Simulation summary

crystal & symmetry & case & method & remark & result \\
\hline
ReSTe & R3m & - & r2SCAN+rVV10+SOC & - & formation energy per atom -0.05 eV atom⁻¹ \\
Pb$_4$Se$_5$Sn & R$\bar{3}$m & (11$\bar{2}$0) surface, slab thickness = 6.6 Å & r2SCAN & doubtful: it includes the strain energy of another functional's geometry & γ$_{surf}$ 0.53 J m-2 \\
platinum(IV) sulfide & Pnnm & (001) surface, slab thickness = 9.2 Å & revPBE & - & work function φ 4.86 eV \\
ordered In$_{0.5}$Al$_{1.5}$O$_3$ & R3 & - & SCAN & - & calculated maximum gap around the Fermi energy 4.157 eV; calculated gap between the highest occupied and lowest unoccupied levels 4.157 eV \\
thortveitite-type Mg2As2O7 & C2/m & (110) surface, 10.3 Å film & PBE+D3(BJ) & doubtful: the cells may differ in a second way, such as a distortion that only some of them made, so their differences needn't come from the stated change & ionization potential 7.66 eV \\
GaIn$_2$P$_3$ & I$\bar{4}$m2 & - & PBE+D3(BJ) & doubtful: it includes the strain energy of another functional's geometry & formation energy per atom -0.25 eV atom⁻¹ \\
PtNi2 & - & (110) film, about 8 Å thick ({100} on the underlying cubic axes) & PBEsol & - & lattice parameter a 3.738 angstrom; unit-cell parameter b 10.37 angstrom; ⟨d$_{NN}$⟩ 2.427 angstrom; vertical height h between the lowest and highest atoms 5.629 angstrom \\
nickel & R$\bar{3}$m & neutral interstitial N atom (N$_{i}$), +1.6% biaxial (111) strain, 27-atom supercell, elemental reference states & PBE & - & formation enthalpy 0.82 eV \\
cuprostibite (dicopper antimonide) & - & (001) surface, slab thickness = 6.2 Å & PBE & - & ⟨d$_{NN}$⟩ 2.616 angstrom; film thickness (nucleus to nucleus) 3.986 angstrom; minimum interatomic distance 2.508 angstrom \\
CdFeO$_2$ & I4$_1$22 & - & PBE & - & formation energy per atom -0.91 eV atom⁻¹ \\
Hf$_3$SSe$_5$ & P31m & 2D slab, thickness of 2 layers & MACE-MPA-0+D3(BJ) (machine-learned potential) & - & cleavage energy E$_{cl}$ 0.47 J m-2 \\
alpha-MgPd3 & I4/mmm & Cd substituting for Pd (site 1 of 3), 16.7% Cd & PBE+SOC & - & DOS near E$_F$ (about ±0.4 eV) 0.326 states/eV per atom \\
BiInSe$_3$ & R3m & 2D slab, thickness of 2 layers & PBE+D3(BJ) & doubtful & ionization potential 5.33 eV \\
InGaSeTe & P3m1 & Bi substituting for Se (next to 3 In), 1 in 8 & PBE+D3(BJ) & doubtful & cell spin magnetic moment 0.156 μB; maximum site-projected spin moment 0.009 μB \\
ordered Sc$_{0.75}$In$_{0.25}$N & R$\bar{3}$m & (11$\bar{2}$0) surface, slab thickness = 4.9 Å & PBE & - & ⟨d$_{NN}$⟩ 2.188 angstrom; film thickness (nucleus to nucleus) 3.497 angstrom; minimum interatomic distance 2.098 angstrom \\
Al2NP & P-4m2 & (100) surface, 8.9 Å film & PBE & - & ionization potential 4.77 eV \\